According to HSEsol, Mg4CdCuO6 (P2/m, #10) has a calculated gap between filled and empty levels of 2.982 eV and a largest spin moment on one atom of 0.698 μB.
At the WC level, germanium on the gallium site (site 2 of 3) in ordered Ga0.5Al0.5N (P3m1, #156) (16.7% Ge) shows a calculated gap between filled and empty levels of 0.000 eV.
At the HSE06@PBE level, tin on the aluminum site (site 1 of 2) in beta-AlF3 (1 in 6) shows a calculated gap between filled and empty levels of 1.278 eV, a net spin moment of the cell of 1 μB and a largest spin moment on one atom of 0.361 μB.
At the DFT-PBE level, silicon on the gallium site (site 2 of 2) in In2Ga2As3Sb (R3m, #160) (1 in 8) (remark: doubtful) shows a calculated gap between filled and empty levels of 0.000 eV.
According to DFT-PBE, neutral antisite selenium on the mercury sublattice (next to 3 S and 1 Se) in Hg2Zn2S3Se (P3m1, #156) (32-atom cell) has a calculated gap between filled and empty levels of 0.163 eV.
According to DFT (LDA), antimony on the tellurium site in TlGaSeTe (P-6m2, #187) (1 in 8) has a calculated gap between filled and empty levels of 0.000 eV.
At the revTPSS level, Te substituting for P (next to 1 Al and 3 Ga) in GaAl3P2Sb2 (R3m) (25% Te) shows a calculated gap between filled and empty levels of 0.000 eV.
According to DFT-r2SCAN, In3PAsSb (Cm, #8) has a calculated gap between filled and empty levels of 0.103 eV.
According to SCAN, a neutral native silicon interstitial in GeSi5 (P3m1, #156) (24-atom cell) has a calculated gap between filled and empty levels of 0.000 eV.
At the B3LYP level, antimony on the mercury site in stannite Cu2HgSiTe4 (1 in 4) shows a calculated gap between filled and empty levels of 0.000 eV.
According to DFT-PBE, carbon on the phosphorus site (site 2 of 3) in Ga4P3N (Cm, #8) (16.7% C) has a calculated gap between filled and empty levels of 0.000 eV.
According to DFT-r2SCAN, germanium on the gallium site (site 3 of 4) in Ga4Al3Sb7 (Cm, #8) (1 in 12) has a calculated gap between filled and empty levels of 0.000 eV and a calculated widest gap near the Fermi level of 0.214 eV.
According to DFT-r2SCAN, a neutral missing indium atom (next to 1 N) in In6NP5 (P2, #3) (24-atom cell) (remark: doubtful: the moment doesn't fit the electron count, so bands are partly filled on this k-mesh) has a calculated gap between filled and empty levels of 0.000 eV.
According to PBE+D3, Al4AsN3 (P-43m, #215) has a calculated gap between filled and empty levels of 0.000 eV.
At the DFT-PBE level, a neutral copper interstitial defect in ZnHfSb2 (R3m, #160) (28-atom cell) shows a calculated gap between filled and empty levels of 0.000 eV.
According to AM05, a neutral missing phosphorus atom in AlGaNP (R3m, #160) (28-atom cell) has a calculated gap between filled and empty levels of 0.000 eV.
At the DFT (LDA) level, Ga2AlAsSb2 (Cm, #8) shows a calculated gap between filled and empty levels of 0.021 eV.
According to DFT-PBEsol, Cd2HgS2Te (P3m1, #156) has a calculated gap between filled and empty levels of 0.000 eV.
According to DFT-PBEsol, ordered In0.5Al0.5O (P6_3/mmc, #194) has a calculated gap between filled and empty levels of 0.000 eV.
At the DFT-PBE level, SnSi3Ge4 (Cm) shows a calculated gap between filled and empty levels of 0.000 eV.
According to rev-vdW-DF2, bismuth on the tungsten site in ordered W0.5Mo0.5Te2 (P-6m2, #187) (1 in 4) has a calculated gap between filled and empty levels of 0.000 eV.
According to vdW-DF-cx, a neutral missing phosphorus atom (site 1 of 6) in beta-RuP4 (30-atom cell) has a calculated gap between filled and empty levels of 0.000 eV.
At the AM05 level, Hg substituting for B in calcite-type InBO3 (R-3c) (1 in 8) shows a calculated gap between filled and empty levels of 0.000 eV.
At the DFT-PBEsol level, N substituting for C (site 8 of 8) in SiC4 (R3m) (1 in 32) shows a calculated gap between filled and empty levels of 0.000 eV.